Simulation summary

Compound	Space group	Method	Remark	Excess enthalpy over a mechanical mixture of Cm Ta<sub>5</sub>NbN<sub>3</sub> and Cm Ta<sub>5</sub>NbC<sub>3</sub> [meV/atom]
triclinic Ta<sub>5</sub>NbCN<sub>2</sub>	P1, #1	PBEsol	doubtful: it includes the strain energy of another functional's geometry	-25.43